Computed values

Within r2SCAN, Ga-site Zn in corundum-type Ga2O3 (+1 charge state with 2 unpaired e⁻) is found to have a d_Zn–O (3 nearest O) of 1.97 Å and a Zn–O distance (4th to 6th nearest O atoms) of 2.09 Å.